Calculated properties

Formula; Case; Theory; Remark; Result
2×1-reconstructed clean Ge(001); reaction GeH3CH3(g) → GeH2CH3* + H* (dissociative adsorption) at the two atoms of one dimer (bare Ge and bare Ge), 2.56 nm² cell; RPBE//r2SCAN+rVV10; r2SCAN+rVV10 missed its lab check on barriers; "activation barrier (from the adsorbed state) 0.56 eV; transition-state energy (relative to the separated reactants) 0.72 eV; reverse barrier 1.65 eV; overall barrier (largest rise from any state to a later one) 0.72 eV"
hydroxylated α-cristobalite SiO2(101) with 4.9 single silanols per nm²; "reaction O-SbBr2* + H2O → O-SbBr(OH)* + HBr (co-reactant's ligand exchange; following O-H* + SbBr3 → O-SbBr2* + HBr; the grafted Sb is bonded to one O of the surface), 1.63 nm² cell"; HSE06-D3(BJ)//r2SCAN+rVV10; "r2SCAN+rVV10 missed its lab check on barriers; a barrierless path may exist; a lower path may exist"; "activation barrier (from the adsorbed state) 0.97 eV; transition-state energy (relative to the separated reactants) 0.27 eV; reverse barrier (from the adsorbed products) 0.02 eV; overall barrier (largest rise from any state to a later one, desorption included) 1.33 eV"
(100) LiF surface; ligand transfer F* + AlF(CH3)2 → CH3* + AlF2(CH3), which hands CH3 to a top Li atom (originally bonded to 5 F), 1.18 nm² cell; ωB97M-V//r2SCAN+rVV10; "r2SCAN+rVV10 missed its lab check on barriers; no saddle was found"; activation barrier (from the adsorbed state) 3.09 eV
2×1-reconstructed Si(001) with all other surface sites terminated by Cl; reaction GeH3SiH3(g) → GeH2SiH3* + H* (dissociative adsorption) at the two atoms of one dimer (bare Si and bare Si), 2.36 nm² cell; HSE06-D3(BJ)//r2SCAN+rVV10 with a ωB97M-V cluster correction; r2SCAN+rVV10 missed its lab check on barriers; "activation barrier (from the adsorbed state) 0.37 eV; transition-state energy (relative to the separated reactants) -0.48 eV; reverse barrier 2.22 eV"